First-principles data

Rb2SnTe4 (Pnma) (element: Rb) was studied in r²SCAN+rVV10, harmonic, where its square root of the one-axis MSD of rubidium atoms at 298 K calculated with the r²SCAN functional equals 0.195 Å.